Computed values

When lattice diffusion of Al in Cu is calculated with RPBE (remark: the same calculation in r2SCAN missed its lab check), the diffusion activation energy Q, including any defect formation is 1.63 eV.